## Mn4NiGa5 in P4/mmm, no. 123
r2SCAN results
calculated bandgap energy: 0.00 eV